Simulation summary

According to hybrid DFT (HSE06), BaPbAl<sub>4</sub>Te<sub>8</sub> in P422 has a theoretical minimum vertical band gap of 2.373 eV. At the DFT (PBEsol) level, ScYGaN3 in P3m1 shows a density of 5.860 g/cm³, a mean NN distance of 2.239 Å, a unit-cell edge length a of 3.233 Å, a unit-cell parameter c of 7.690 Å and an avg. NN distance at the Y site (6 neighbors) of 2.346 Å.